DFT results

Task: estimate the DD-RSH-CAM result for Mn on Al's site in InAlP2 (space group P-4m2).
Answer: distance from the Mn atom to its nearest neighbour, P (charge 0) 2.49 Å, displacement of the Mn atom from the lattice site (charge 0) 0.02 Å, distance from the Mn atom to its nearest neighbour, P (charge -1) 2.50 Å and displacement of the Mn atom from the lattice site (charge -1) 0.00 Å